crystal, case, functional, total spin-up minus spin-down population of the C atoms [electrons], total spin-up minus spin-down population of the Ga atoms [electrons], total spin-up minus spin-down population of the Si atoms [electrons]
3C-SiC, "Ga at the Si position (Ga_Si), 3C polytype, charge 0, spin 1/2, about C3v symmetry", PBEsol on HSE06 geometries, 0.89, 0.03, 0.09